| formula | space group | system | method | remark | result |
|---|---|---|---|---|---|
| AuPdSrSi2 | #119 | (100) slab, t_film = 6.5 Å | HISS | - | calculated energy gap 0.00 eV |
| Mg2CuInSe4 | Cm | neutral In vacancy, 32-atom cell, from the pure elements | SevenNet-0 (machine-learned potential) | - | formation enthalpy 2.70 eV |
| W3V2CN4 | #156 | neutral tungsten vacancy defect (Va_W) (site 3 of 3), 40 atoms per supercell, pure elements as reference | PET-OMAD-S (machine-learned potential) | - | formation enthalpy -1.06 eV |
| Sr2VN3 | C2/c | Sn substituting for V, 1 in 4 | r2SCAN | - | a-axis length 5.752 Å; cell length b 11.13 Å; cell length c 12.39 Å; ⟨dNN⟩ (dopant site, 4-fold coordination) 2.046 Å; change in cell volume per atom 2.970 % |
| Zn2GeSi2O8 | #12 | - | SOGGA11-X | - | calculated largest spacing between adjacent energy levels near the Fermi level 6.913 eV; calculated energy of the lowest unoccupied state relative to the highest occupied state 6.913 eV |
| Zr3Fe2Au | P4/mmm | (101) surface, 8.9 Å film | HSE06 | - | density of states within about 0.2 eV of the Fermi energy 0.639 states/eV per atom |
| ZnAu2Ni | #123 | neutral nitrogen at an interstitial site (N_i), 32 atoms/cell | HSE06 | - | density of states within about 0.4 eV of the Fermi energy 0.293 states/eV per atom |
| Zn5Sc6Si | #65 | - | r2SCAN | - | atomic volume 18.3 Å³/atom |
| Ge5Si7 | #6 | neutral germanium vacancy defect (VGe) (site 2 of 5), 24-atom supercell, Si-rich conditions | HSE06 | doubtful: it includes the strain energy of another functional's geometry | formation enthalpy 3.33 eV |
| Nb5Ni | - | (010) film, about 13 Å thick ({110} on the underlying cubic axes), with Ta for the outermost Nb | PBEsol | - | mean nearest-neighbour (NN) spacing 2.675 Å; thickness between the outermost atoms 10.99 Å; first-neighbor distance from a substitutional site to the film's host atoms 2.713 Å |
| Pt6ZnMg3Si2 | #160 | - | PBEsol | - | ΔHf -0.74 eV/atom |
| ZnCu2La3 | #123 | (110) slab, t_film = 5.1 Å | vdW-DF3-opt2 | - | electron work function 2.99 eV |
| W2CaB6 | #71 | neutral nitrogen at an interstitial site (N_i), 27 atoms/cell | PBEsol | - | density of states within about 0.4 eV of the Fermi energy 0.266 states/eV per atom |
| Tl2TeCl4I2 | I4/m | - | HSE06 | - | atomic volume 35.5 Å³/atom |
| Co3InN | Pm-3m | Bi substituting for In, 1 in 7 | HSE06 | doubtful: the cells may be in different spin or electronic states, so their differences needn't come from the stated change | M_tot per cell 23.15 μB; largest local spin magnetic moment μ_spin 1.345 μB |
| ordered CdS0.4Se0.6 | #5 | (100) slab, t_film = 4.7 Å | PBEsol | - | ionization energy 5.94 eV |
| MgIn2SeSTe2 | P1 | - | PET-OMat-S (machine-learned potential) | - | incompressibility 25 GPa |
| TaZrSi | #129 | (100) slab, t_film = 9.5 Å | optB88-vdW | doubtful: it includes the strain energy of another functional's geometry | surface energy γ 2.54 J/m2 |
| Cu2MgBa2 | #127 | neutral barium vacancy defect (VBa), 40 atoms per supercell, pure elements as reference | r2SCAN+SOC | doubtful: it includes the strain energy of another functional's geometry | formation enthalpy 1.52 eV |
| Ga9Ag3Au10In2La6 | #5 | middle dopant pair | r2SCAN | doubtful | binding energy Eb of the defect pair (negative for attraction) 0.132 eV |
| Au5Ag4 | I4/mmm | - | EAM (force field) | - | atomic volume 16.8 Å³/atom |
| Cu2NiSnO4 | P2/m | neutral Ni vacancy, 32-atom cell | PBEsol | - | M_tot per cell 4 μB; largest local spin magnetic moment μ_spin 1.466 μB |
| Al3PtCa2 | #166 | magnesium on the calcium site (MgCa), 25% Mg doping | PBEsol | - | density of states within about 0.4 eV of the Fermi energy 0.429 states/eV per atom |
| Zr2Ir6B | P4/mmm | W substituting for Zr, 1 in 8 | r2SCAN+SOC | doubtful: it includes the strain energy of another functional's geometry | substitution energy E_sub 3.08 eV |